First-principles data

r2SCAN+U run on LiAgMn₂Cl₆ (R3) finished: formation energy from the elements = -1.50 eV atom⁻¹
r2SCAN+rVV10 run on Rb₂NpSnSe₄ (P2/m) finished: formation energy from the elements = -1.33 eV atom⁻¹
r2SCAN+rVV10 run on NaAgZrCl₆ (P3̄1c) finished: formation energy from the elements = -1.84 eV atom⁻¹
r2SCAN+rVV10 run on KBiMgS₃ (P2₁/m) finished: formation energy from the elements = -1.12 eV atom⁻¹
r2SCAN+rVV10 run on Er₂H₂IBr₃ (P3m1) finished: formation energy from the elements = -1.65 eV atom⁻¹
r2SCAN run on YMoN₃ (Ama2) finished: formation energy from the elements = -1.08 eV atom⁻¹
r2SCAN+rVV10 run on Na₄PoS (I4₁/amd) finished: formation energy from the elements = -1.07 eV atom⁻¹
r2SCAN+U+rVV10 run on KCaCrBr₆ (P3̄1c) finished: formation energy from the elements = -1.62 eV atom⁻¹
r2SCAN run on Sc₈Hf₂Zr (C2/m) finished: formation energy from the elements = 0.08 eV atom⁻¹
r2SCAN run on BaY3Ir (P21/m) finished: formation energy from the elements = -0.39 eV atom⁻¹
r2SCAN run on Ni₂PtSe₄ (P1̄) finished: formation energy from the elements = -0.32 eV atom⁻¹
r2SCAN run on triclinic rubidium bichromate (P1̄) finished: formation energy from the elements = -2.03 eV atom⁻¹
r2SCAN run on CaYPd₅P₂ (P4/mmm) finished: formation energy from the elements = -0.92 eV atom⁻¹
r2SCAN run on ZnGa4Al (C2/c) finished: formation energy from the elements = 0.12 eV atom⁻¹
r2SCAN run on Ca₂Ir₂P (C2/c) finished: formation energy from the elements = -0.85 eV atom⁻¹
r2SCAN+rVV10 run on C₈H₉N₅O₂S (P1̄) finished: formation energy from the elements = -0.10 eV atom⁻¹
r2SCAN+rVV10 run on CsGeH (P2₁/m) finished: formation energy from the elements = -0.26 eV atom⁻¹
r2SCAN run on Y₂Zn₃Al (Imm2) finished: formation energy from the elements = -0.41 eV atom⁻¹
r2SCAN+U+rVV10 run on CrSn₂F₆ (C2/c) finished: formation energy from the elements = -2.44 eV atom⁻¹
r2SCAN+rVV10 run on C₁₀H₁₅NO₂S (P2₁) finished: formation energy from the elements = -0.19 eV atom⁻¹
r2SCAN run on LiNbSe₃ (Cc) finished: formation energy from the elements = -1.00 eV atom⁻¹
r2SCAN run on Sr₂Pd₄Ga₃Sb (P4̄m2) finished: formation energy from the elements = -0.76 eV atom⁻¹
r2SCAN run on SrCaCuO₂Cl₂ (I4mm) finished: formation energy from the elements = -2.36 eV atom⁻¹
r2SCAN run on Ti₅B₆ (Cmmm) finished: formation energy from the elements = -0.95 eV atom⁻¹
r2SCAN run on YZr2In (Cmcm) finished: formation energy from the elements = -0.30 eV atom⁻¹
r2SCAN run on Ti5GaAs2 (I4/mcm) finished: formation energy from the elements = -0.85 eV atom⁻¹
r2SCAN run on YSc2Sn (P4/mmm) finished: formation energy from the elements = -0.47 eV atom⁻¹
r2SCAN+rVV10 run on Fr₄CrTe₄ (I4̄2m) finished: formation energy from the elements = -0.90 eV atom⁻¹
r2SCAN+rVV10 run on Tl2HgNpCl8 (P2/m) finished: formation energy from the elements = -1.51 eV atom⁻¹
r2SCAN run on SrCa₂WN₄ (Pmn2₁) finished: formation energy from the elements = -1.24 eV atom⁻¹
r2SCAN+rVV10 run on KCuS (Pnma) finished: formation energy from the elements = -0.83 eV atom⁻¹
r2SCAN run on ordered W₀.₅Mo₀.₅Ge₂ (P4/mmm) finished: formation energy from the elements = 0.01 eV atom⁻¹